Simulation summary

HSE06 ΔSCF on r2SCAN+rVV10 geometries run on bare a-InGaZnO₄, Ta atom (bonded to 5 Cl, and to O of the surface) of intact adsorbed TaCl5, coverage 0.86 per nm² (remark: not checked against measurements; one small patch, and a learned potential made the glass; partly dissociated, with a bond stretched by over 18%; a bond of the surface opens; less sure, as electrons probably drifted into a level that the hole pulls down; less sure for a transition metal in a compound) finished: Ta 4f7/2 binding energy shift relative to Ta bonded to 5 Cl in gas-phase TaCl₅ = -0.99 eV
r2SCAN ΔSCF on r2SCAN+rVV10 geometries run on distorted, bare (100) slab of cubic TaN, surface Ta atom (bonded to 5 N, and to C of the adsorbate; 0.5 Å below the adsorbate-free surface's top heavy atom) beside reacted acetylacetone (enol) (split into C5H7O (on Ta) and OH (on Ta)), coverage 0.65 per nm² (remark: its lab check passed, but had no case like this; the thin slab distorts; the surface is metastable, as it has a lower form; the slab is probably too thin, so it may be 0.4 eV off; other products may be lower) finished: binding energy offset of the tantalum 4f7/2 photoemission peak from the substrate's own peak = -0.50 eV, initial-state Ta 4f7/2 chemical shift referenced to the substrate signal = -0.68 eV, core-hole screening contribution to the Ta 4f7/2 BE shift relative to the substrate signal = 0.18 eV
r2SCAN ΔSCF on r2SCAN+rVV10 geometries run on a-Al₂O₃ functionalized with OH at 7.2 groups/nm², Ta atom (in C10H31N5Ta; bonded to 5 N, and to O of the surface) of reacted Ta(NMe2)5 (turned into C10H31N5Ta (with H from the slab, on O)), coverage 0.45 per nm² (remark: not checked against measurements; one small patch, and a learned potential made the glass; the surface is metastable, as it has a lower form; other products may be lower; less sure for a transition metal in a compound) finished: core-level Ta 4f7/2 binding-energy shift (relative to Ta bonded to 5 N in gaseous Ta(NMe2)5) = 0.47 eV, initial-state part of the Ta 4f7/2 shift (relative to Ta bonded to 5 N in gaseous Ta(NMe2)5) = 1.11 eV, final-state (screening) part of the Ta 4f7/2 shift (relative to Ta bonded to 5 N in gaseous Ta(NMe2)5) = -0.64 eV
r2SCAN ΔSCF on r2SCAN+rVV10 geometries run on bare Ir(111), Ta atom (in Cl4Ta; bonded to 4 Cl, and to 3 Ir of the surface) of the adsorbed product of the step TaCl5 → TaCl4* + Cl*, coverage 0.98 per nm² (remark: not checked against measurements; the product may have lower forms; less sure for a transition metal in a compound) finished: Ta 4f7/2 CLS relative to Ta coordinated to 5 Cl in an isolated TaCl₅ molecule, with the pre-adsorption surface work function added = -3.81 eV, tantalum 4f7/2 chemical shift (initial-state part, relative to tantalum bonded to 5 Cl in TaCl₅ vapour, after adding the work function of the surface without adsorbates) = -0.82 eV, Ta 4f7/2 binding-energy shift due to final-state effects, relative to tantalum bonded to 5 chlorine atoms in gaseous TaCl₅, after adding the work function of the surface without adsorbates = -2.99 eV
r2SCAN ΔSCF on r2SCAN+rVV10 geometries run on Ru(0001)-(2×2) with 0.25 ML of O in hcp sites, Ta atom (bonded to 5 N) of intact adsorbed Ta(NMe2)5, coverage 0.99 per nm² (remark: not checked against measurements; less sure for a transition metal in a compound) finished: core-level Ta 4f7/2 binding-energy shift (relative to Ta bonded to 5 N in gaseous Ta(NMe2)5, after adding the adsorbate-free surface's work function) = 0.37 eV, initial-state part of the Ta 4f7/2 shift (relative to Ta bonded to 5 N in gaseous Ta(NMe2)5, after adding the adsorbate-free surface's work function) = 1.83 eV, final-state (screening) part of the Ta 4f7/2 shift (relative to Ta bonded to 5 N in gaseous Ta(NMe2)5, after adding the adsorbate-free surface's work function) = -1.46 eV
HSE06 ΔSCF on r2SCAN+rVV10 geometries run on hydroxylated m-HfO₂(-111) slab with 2.3 singly coordinated and 2.3 bridge-bonded OH groups per nm² of surface, Ta atom (in C10H31N5Ta; bonded to 5 N, and to O of the surface) of reacted Ta(NMe2)5 (turned into C10H31N5Ta (with H from the slab, on Hf and O)), coverage 0.76 per nm² (remark: not checked against measurements; other products may be lower; less sure for a transition metal in a compound) finished: core-level Ta 4f7/2 binding-energy shift (relative to Ta bonded to 5 N in gaseous Ta(NMe2)5) = 0.19 eV
r2SCAN ΔSCF on r2SCAN+rVV10 geometries run on (101)-oriented α-cristobalite SiO₂ with surface concentrations of 2.4 × 10¹⁴ OSi(CH3)3/cm² and 2.4 × 10¹⁴ OH/cm², Ta atom (bonded to 5 Cl, and to O of the surface) of intact adsorbed TaCl5, coverage 0.61 per nm² (remark: not checked against measurements; one of several forms of this termination; less sure, as electrons probably drifted into a level that the hole pulls down; less sure for a transition metal in a compound) finished: Ta 4f7/2 binding energy shift relative to Ta bonded to 5 Cl in gas-phase TaCl₅ = -1.66 eV, screening contribution to the Ta 4f7/2 binding energy shift with respect to Ta bound to 5 Cl atoms in gaseous TaCl₅ = -0.98 eV